DFT results

AsOF [P21, monoclinic] by HISS => calculated smallest direct gap 6.197 eV, hole mass (harmonic mean over directions) 1.625 m_e
MgCd4SSe4 [R3m], on the lattice of MgZn4SSe4 by HSE06 hybrid DFT => calculated smallest direct gap 2.244 eV
BiAs2InSe2Te4 [Pm, monoclinic], +3% biaxial strain in the (001) plane by SCAN => calculated smallest direct gap 0.396 eV
YP5 (yttrium phosphide) [P21/m, monoclinic], +3% uniaxial strain along [100], other dimensions held by TASK => calculated smallest direct gap 1.285 eV
AgInSe2 [P42/m] by HSE06 hybrid DFT => calculated smallest direct gap 3.562 eV, shear modulus (Hill average) 2.87 GPa, Young's modulus (Hill average) 7.12 GPa, elastic constant C11 7.90 GPa, elastic constant C12 -1.66 GPa, elastic constant C13 1.66 GPa; vs measured: AgInSe2 (chalcopyrite, I-42d): band gap 1.24 eV (direct)
La4Al3InO12 (lanthanum aluminum indium oxide) [P-1, triclinic] by HSE06 hybrid DFT => calculated smallest direct gap 5.887 eV
C28H14Cl2N4 [P-1], +2.25% biaxial strain in the (001) plane by vdW-DF2 (remark: doubtful: the gap is so narrow that the bands may be crossed or inverted) => calculated smallest direct gap 0.066 eV
InAl2GaAs2Bi2 [Cm], on the lattice of InAl2GaAs2Sb2 by B3LYP => calculated smallest direct gap 0.710 eV, median energy of the optical transitions 4.133 eV
AgRa2ReO6 (silver radium rhenium oxide) [Fm-3m, cubic] by MS-PBEl => calculated smallest direct gap 1.316 eV
CSe2 [R-3c, rhombohedral], at 1 GPa by HSE06+D3 => calculated smallest direct gap 2.976 eV
C10H8Cl2F2N2Pt [P-1, triclinic], at 0.5 GPa by rVV10 => calculated smallest direct gap 2.255 eV
Na3TaF8 [C2/c], at 8 GPa by DFT (PBEsol) => calculated smallest direct gap 5.310 eV